Within r2SCAN, an O atom (bonded to 4 In; 3.86 Å from the defect) at an O vacancy holding one H (charge -1; as H on metal; the missing O was bonded to 1 In and 2 Ga; nearest metals Ga at 1.8 Å, In at 2.0 Å, Ga at 2.7 Å, Ga at 3.0 Å and Ga at 3.5 Å) in amorphous ternary oxide containing indium and gallium in a mole ratio of 3 to 1 (remark: not checked against measurements; a learned potential made the glass; it may ionize in a larger cell; metals trap two of the electrons, and in HSE06 such forms are almost never as stable as charge +1; without the cell's charged background, about 0.2 eV higher per unit of positive charge; with the core hole its sign may differ) is found to have an initial-state O 1s binding-energy shift (relative to its element's mean in the defect-free film) of -0.09 eV and an initial-state O 1s binding-energy shift (relative to the same atom without the defect) of -0.06 eV.
The etch step (*Si)3Si• + CF3I(g) → (*Si)3SiI + CF3(g) (the dangling bond taking I from CF3I) on Si(111), with one F on each top Si atom (1.15 nm² cell) was studied in RPBE//r2SCAN+rVV10 (remark: not checked against measurements), where its adsorption energy before reaction (negative if bound) equals 0.13 eV, its reaction energy (from the separated reactants to the separated products) equals -0.32 eV, its reaction energy (from the separated reactants to the adsorbed products, before desorption) equals -0.18 eV and its desorption energy of the gaseous product equals -0.14 eV.
Within RPBE on rescaled r2SCAN geometries, a free-standing 3.11 nm thick (110) film of Al₂Cu (I4/mcm) ([11̄1̄] transport at 300 K, 29-atomic-layer slab with two Al-terminated surfaces, each cleaved 1.35 Å above the underlying Al layer) (remark: not checked against measurements) is found to have a ballistic conductance per width of 32.8 G₀/nm, a ballistic conductance per cross-sectional area of 0.802 ×10¹⁵ S/m², a ratio to the bulk's ballistic conductance per area of 0.826 and a ratio to the bulk's conductivity (at the same constant relaxation time) of 0.661.
An interstitial Ti atom in 4H-SiC (P6₃mc) (4H polytype, charge +2, spin 1, about C3v symmetry, nucleus: C with 4 Si at 1.87 to 2.05 Å and 1 Ti at 2.09 Å, 2.09 Å from the atom with the most spin, mean of 3 alike) was studied in r2SCAN on HSE06 geometries, where its net spin on the atom (in its Voronoi cell) equals 0.096 electrons.
gaseous HfBr4 (name: hafnium tetrabromide) was studied in binary-encounter-Bethe (BEB) theory on Hartree-Fock orbitals with an ωB97M-V threshold (remark: not checked against measurements; Hartree-Fock's electronic state may differ from DFT's), where its total electron-impact ionization cross section at 12 eV equals 0.483 Å², its total electron-impact ionization cross section at 15 eV equals 3.32 Å², its total electron-impact ionization cross section at 20 eV equals 8.53 Å², its total electron-impact ionization cross section at 30 eV equals 14.4 Å², its total electron-impact ionization cross section at 50 eV equals 18.3 Å² and its total electron-impact ionization cross section at 70 eV equals 18.7 Å².
Tc at the Hf position in monoclinic HfO₂ (P2₁/c) (ground-state configuration in each charge state) was studied in HSE06 (remark: the supercell may bias an open shell's anisotropy; not checked against measurements), where its lowest principal value of the elastic dipole (positive if it expands the crystal) (charge +1, Fermi level at the valence band top) equals -10.7 eV, its middle principal value of the elastic dipole (positive if it expands the crystal) (charge +1, Fermi level at the valence band top) equals -7.8 eV and its highest principal value of the elastic dipole (positive if it expands the crystal) (charge +1, Fermi level at the valence band top) equals -5.5 eV.
the dissociation of adsorbed CH₃CH₂OH into adsorbed CH₃CHOH and H on Br-precovered Mo(110) (5.3 Br atoms per nm²) (supercell area of 1.12 nm²) was studied in rev-vdW-DF2 (remark: this method missed its lab check on clean surfaces' barriers; the barrier may be too high, as the path starts above the reactants' lowest state; the layer rearranges into a higher form than its reference, and a lower one may exist; any barrier to entering the layer is left out), where its energy of the transition state relative to the gas-phase reactant equals 0.15 eV.
hcp-Ti STGB (101̄1)[12̄10] with Cd solute (area per solute atom of 0.78 nm²) was studied in PBEsol (remark: only its sign in r2SCAN was checked against measurements; the host has moments that may be an artifact), where its Rice-Wang change in the work of separation per solute atom (negative if embrittling) (solute at its most stable site on either fracture surface) equals -0.88 eV.
CH₃CH* → CH₃* + CH* on the Mo/N-terminated β-Mo₂N(001) surface was studied in r2SCAN+rVV10//rev-vdW-DF2 (remark: not checked against measurements), where its reaction energy (each species adsorbed separately) equals -0.62 eV.
Within HSE06 on r2SCAN geometries, an O atom (bonded to 3 Ga; 2.50 Å from the defect) at interstitial H (charge +1; as a hydroxyl; nearest metals Ga at 2.2 Å, Ga at 2.3 Å, Ga at 2.6 Å, Ga at 2.9 Å and Ga at 2.9 Å) in amorphous Ga2O3 (remark: such values missed their lab check; a learned potential made the glass; includes a lasting rearrangement of the glass) is found to have a quadrupole coupling C_Q of ¹⁷O of 5.70 MHz.
Within r2SCAN+rVV10, a surface Co atom (bonded to 7 Si, and to N of the adsorbate; 0.2 Å below the adsorbate-free surface's top heavy atom) beside intact adsorbed N2 on adsorbate-free CoSi₂(111) cut to expose an intact Si-Co-Si sandwich layer (adsorbed at an areal density of 0.91/nm²) is found to have a shortest bond length Co-Si of 2.32 Å, a longest bond length Co-Si of 2.60 Å and a bond length Co-N (to the adsorbate) of 1.81 Å.
Within HSE06 on r2SCAN+rVV10 geometries, Si_Al substitutional defect at the 180° DW on (213̄0) in wz-AlN (kinked IDB* (one kink per 2½ cells) advancing by kink motion, -2% biaxial strain in the plane normal to the polar axis, defect charge +1, wall area per defect 81 Å²) (remark: not checked against measurements) is found to have a barrier for the same area of wall without the defect of 1.235 eV.